DFT results

formula; space group; case; theory; remark; result
Nb4O5; P42/nmc, #137; Cu_Nb center, 1 in 16; r2SCAN; -; ΔE_sub 3.51 eV
HfCr3Zn2N2; Cm, #8; -; HSE06; -; computed energy band gap 0.00 eV
Mg2LaZn2; I4/mmm; (100) surface, 6.5 Å film; LDA; -; density of states within about 0.2 eV of the Fermi energy 0.916 states/eV per atom
Al6P3As2Sb; Pm, #6; Si_Al center (site 6 of 6), 1 in 12; HSE06; -; "computed largest gap near EF 1.040 eV; computed gap between the highest occupied and lowest unoccupied levels 0.000 eV"
HfSn2GeO8; Cm, #8; neutral V_O center (site 6 of 8), 36-atom cell, from the pure elements; r2SCAN; -; formation enthalpy 5.38 eV
AgNCO; P21/m; Be substituting for N, 1 in 12; RS-DDH; doubtful; computed largest gap near EF 2.268 eV
(10-11)-oriented BaCa2Mg2Sn2 surface; R-3m, #166; 8.7 Å film; PBEsol; -; "nearest-neighbor distance averaged over all atoms 3.126 Å; slab thickness between the outermost nuclei 7.727 Å; minimum distance between any two atoms 2.964 Å"
SrAu2Ga2; Cmme, #67; Ge_Ga center (5-fold site), 1 in 12; r²SCAN+D3(BJ)-ATM; -; density of states within about 0.4 eV of the Fermi energy 0.392 states/eV per atom
Zr2Ti2N3; C2/m; -; PBEsol; -; density of states within about 0.2 eV of the Fermi energy 0.471 states/eV per atom
HfW3Mo4N8; Pm, #6; C_N center (site 5 of 8), 6.25% C; r2SCAN; -; "a 5.049 Å; unit cell dimension b 2.883 Å; unit-cell parameter c 11.37 Å; avg. dopant–NN distance (6 neighbors) 2.181 Å; lattice volume change on a per-atom basis 0.465 %"
Ni3AgAl4; P4/mmm; (110) surface, 8.1 Å film; HSE06; doubtful: it includes the strain energy of another functional's geometry; surface energy σ 1.53 J m-2
AlB2-type HfB2; P6/mmm, #191; Cd_Hf center, 1 in 8; r2SCAN; -; ΔE_sub 6.02 eV
Zr2Zn3; P4/mbm, #127; neutral Zr_i center, 30-atom cell; v2-sregTM; -; density of states within about 0.4 eV of the Fermi energy 0.659 states/eV per atom
TaAu2Cu; P4mm, #99; -; EAM (force field); without LO-TO splitting; highest Γ-point phonon frequency 207 cm⁻¹
In8Te3Se4S; P3m1, #156; neutral V_Te center (site 3 of 3), 48-atom cell; HSE06+D3(BJ); -; "computed largest gap near EF 0.875 eV; computed gap between the highest occupied and lowest unoccupied levels 0.875 eV"
Pb4Sn4S2Te3Se3; P2/m, #10; -; PBEsol; -; volume 28.5 Å³/atom
Hf2ZrSeTe5; P3m1, #156; Nb_Hf center (next to 6 Te), 1 in 8; r²SCAN+D3(BJ); -; ΔE_sub 1.71 eV
BaAu3Si; I4mm, #107; -; HSEsol+SOC; -; computed energy band gap 0.00 eV
Cu2ZnGeTe4; I-42m; Nb substituting for Ge, 1 in 5; r2SCAN; -; "total spin moment per cell 1 μB; highest spin moment of any atom 0.854 μB"
ZrTaSi; P4/nmm, #129; -; r²SCAN+SOC; doubtful: it includes the strain energy of another functional's geometry; formation energy from the elements -0.76 eV per atom
Ta2CoNi5Al4; I4/mmm; -; r2SCAN; -; "crystal density 9.181 g cm⁻³; nearest-neighbor distance averaged over all atoms 2.484 Å; a 3.981 Å; unit-cell parameter c 18.77 Å; Co–neighbour distance averaged over the 8 closest atoms 2.461 Å; Ni–neighbour distance averaged over the 8 closest atoms 2.551 Å"
Mg3Y3Cu2Ga; P31m, #157; -; LDA; -; density of states within about 0.4 eV of the Fermi energy 0.748 states/eV per atom
Zr4BN2; P21/m, #11; P_N center, 1 in 8; PBEsol; doubtful: it relaxed to a cell whose proportions differ from the given one's by over 8%; density of states within about 0.4 eV of the Fermi energy 0.449 states/eV per atom
BeB2C2; Pmmn; Hg substituting for B (site 3 of 3), 1 in 16; r2SCAN; -; "a 5.462 Å; unit cell dimension b 6.312 Å; unit-cell parameter c 4.720 Å; avg. dopant–NN distance (3 neighbors) 2.219 Å; lattice volume change on a per-atom basis 4.607 %"